Calculated properties

Cd2Be2Se3Te [Pm, #6] by optB88-vdW → average volume per atom 24.4 Å^3/atom
AlN [P42/mnm], +2% biaxial strain in the (110) plane by HSE06 → calculated band gap 4.93 eV [measured: unstrained AlN (hexagonal): band gap 6.2 eV (300 K, direct)]
ordered ZrAs0.5P0.5 [R3m, #160] by MACE-MPA-0 (machine-learned potential) → isotropic shear modulus μ (Hill approximation) 83.97 GPa, Young's modulus (Voigt–Reuss–Hill average) 206.2 GPa, single-crystal elastic constant C11 220.6 GPa, single-crystal elastic constant C12 58.20 GPa, single-crystal elastic constant C13 88.41 GPa, single-crystal elastic constant C33 227.2 GPa
Zn5Zr [P2/m, #10] by PET-OMat-S (machine-learned potential) → average volume per atom 16.2 Å^3/atom